Calculations on (NH₄)₂InF₅ in No. 15 with r²SCAN+rVV10 shifted to the HSE06 gap yield a long-wavelength index of refraction of 1.43, a clamped-ion dielectric permittivity ε(∞) of 2.05, a 589 nm refractive index of 1.44, a birefringence in the long-wavelength limit of 0.017, an optical birefringence at 589 nm of 0.017 and an Abbe value of 87.